compound & space group & system & theory & density of states within about 0.4 eV of the Fermi energy [states/eV per atom] \\
\hline
Sn4SiGe5 & R3m, #160 & N_Ge (next to 3 Ge and 1 Sn), dopant: N, 6.67% & r2SCAN+D3(BJ) & 0.165 \\